When a bilayer of α-In2Se3 (fourfold side up) on α-In2Se3 (fourfold side down) midway between AbBcA BaCcB and AbBcA CbAaC stacking (bottom-up stacking notation, uppercase anions, clamped-ion calculation with symmetric dual-gate doping and 300 K carriers) is calculated with rev-vdW-DF2 with spin-orbit coupling (remark: not checked against measurements), the electronic free energy relative to AbBcA BaCcB stacking with 3×10¹³ electrons per cm² is 23.59 meV per unit cell.